DFT results

cubic BaSnO3 (space group Pm-3m), -1.5% biaxial strain in the (111) plane; r2SCAN; strain-induced change in total energy: 7.258 meV atom⁻¹; average in-plane stress (σxx + σyy)/2 (tensile > 0): -5.243 GPa
rock-salt NTi, -1% uniaxial strain along [001]; PET-OMat-S (machine-learned potential); strain-induced change in total energy: 1.466 meV atom⁻¹; uniaxial stress σ (positive in tension): -4.930 GPa